Simulation summary

trichlorotriamminerhodium(III) [P2_1/m, #11] was studied in HSE, where its calculated band-gap energy equals 4.38 eV.

Within HSE, Ni2 O8 Rh3 [C2/m, #12] is found to have a calculated band-gap energy of 0.00 eV.

Within r²SCAN+U, Cu1 F7 Hf1 K1 [Cmcm, #63] is found to have a calculated band-gap energy of 3.25 eV.

Hf1 Ni4 Zn8 [I4/mmm, #139] was studied in r²SCAN, where its calculated band-gap energy equals 0.00 eV.

Within HSE, Cr1 S8 Ti4 [C2/m, #12] is found to have a calculated band-gap energy of 0.00 eV.

Au2 Mg1 Sc1 Zn2 [P-3m1, #164] was studied in r²SCAN, where its calculated band-gap energy equals 0.00 eV.

Cs2NaCrAs2 [Ibam] was studied in HSE, where its calculated band-gap energy equals 0.00 eV.

Within HSE, Cs1 F5 Tc1 [Imma, #74] is found to have a calculated band-gap energy of 3.54 eV.

As1 Pt1 Tm1 [P6_3/mmc, #194] was studied in HSE (remark: 4f levels left out), where its calculated band-gap energy equals 0.00 eV.

Within r²SCAN+rVV10, Au1 Sb1 Te4 [C2/m, #12] is found to have a calculated band-gap energy of 0.00 eV.

Within HSE, Np1 Se8 Tl3 Y3 [R-3m, #166] is found to have a calculated band-gap energy of 1.32 eV.

Ag1 F6 Rh1 [P-1, #2] was studied in HSE, where its calculated band-gap energy equals 1.56 eV.

Within HSE, Mn3Cr3Te8 [R-3m] is found to have a calculated band-gap energy of 0.00 eV.

Within HSE, Ba2 F1 Nb1 O9 P2 [P2_1, #4] is found to have a calculated band-gap energy of 4.83 eV.

P2 Tl1 [P2_1/c, #14] was studied in HSE, where its calculated band-gap energy equals 0.50 eV.

Within HSE, NaBrF2 [P63/mmc] is found to have a calculated band-gap energy of 3.15 eV.

K2 O6 Pt2 Zn1 [C2/m, #12] was studied in r²SCAN, where its calculated band-gap energy equals 2.40 eV.

Within HSE, Cs1 K1 Rb4 Sb2 [P-6m2, #187] is found to have a calculated band-gap energy of 0.46 eV.

Nb2 S2 Se4 Ta1 [Cm, #8] was studied in HSE, where its calculated band-gap energy equals 0.29 eV.

Within r²SCAN, WRh4Pt7 [P-1] is found to have a calculated band-gap energy of 0.00 eV.

C22H14N2 [P-1, #2] was studied in HSE, where its calculated band-gap energy equals 3.22 eV.

Cs1 Cu2 Nb1 Te4 [Pna2_1, #33] was studied in HSE, where its calculated band-gap energy equals 1.63 eV.

Within HSE, C16H20Cl2CuN4O10 [P-1, #2] is found to have a calculated band-gap energy of 3.93 eV.

Within HSE, Ac2 Na3 S6 Tb1 [C2/m, #12] (remark: 4f levels left out) is found to have a calculated band-gap energy of 3.41 eV.

C5H5O4Cl [P-1, #2] was studied in HSE, where its calculated band-gap energy equals 4.69 eV.

Within HSE, Ca1 P1 Pd1 [Pmc2_1, #26] is found to have a calculated band-gap energy of 0.46 eV.

Within r²SCAN, Mn2 Ni1 P2 V1 [Pmc2_1, #26] is found to have a calculated band-gap energy of 0.00 eV.

hexagonal barium diiodide was studied in GW (G0W0 from r²SCAN), where its calculated band-gap energy equals 4.96 eV.

Within r²SCAN+U, Co1 F1 Na2 O4 P1 [Pbcn, #60] is found to have a calculated band-gap energy of 3.76 eV.

Hf1 Nb1 Zn6 [P4/mmm, #123] was studied in r²SCAN, where its calculated band-gap energy equals 0.00 eV.

Within r²SCAN, Li2 Ni1 P2 S6 [P312, #149] is found to have a calculated band-gap energy of 1.57 eV.

Cr1 Ni14 Sb1 [P4/mmm, #123] was studied in r²SCAN, where its calculated band-gap energy equals 0.00 eV.